First-principles data

orthorhombic LaSbTe [Pnma]
functional: r²SCAN+rVV10
band centre from the Fermi level (filled shells, Sb 5p): -2.50 eV
electrons per atom (filled shells, Te 5s): 1.6
band centre from the Fermi level (filled shells, Te 5s): -10.49 eV
electrons per atom (filled shells, Te 5p): 4.5
band centre from the Fermi level (filled shells, Te 5p): -2.15 eV

monoclinic ScSbO$_4$ [P2$_1$/c]
functional: r²SCAN with spin–orbit coupling
valence spin splitting: 0.00 meV
valence spin splitting coefficient α: 0.00 eV Å
conduction spin splitting: 0.00 meV
conduction spin splitting coefficient α: 0.00 eV Å

trigonal SnSb$_4$Se$_7$ [P$\bar{3}$m1]
functional: r²SCAN+rVV10 shifted to the HSE06 gap
refractive index at long wavelengths: 5.10
electronic permittivity: 26.0
refractive index at 589 nm: 5.62
birefringence at long wavelengths: 0.255
birefringence at 589 nm: 0.890
onset of direct absorption at 1 per μm: 0.64 eV

orthorhombic ScIr$_2$Sn$_2$ [Pmmn]
functional: DFT (r2SCAN)
electrons per atom (filled shells, Sc 3d): 1.8
band centre from the Fermi level (filled shells, Sc 3d): -2.64 eV
electrons per atom (filled shells, Ir 5d): 8.2
band centre from the Fermi level (filled shells, Ir 5d): -2.93 eV
electrons per atom (filled shells, Sn 5s): 1.4
band centre from the Fermi level (filled shells, Sn 5s): -8.13 eV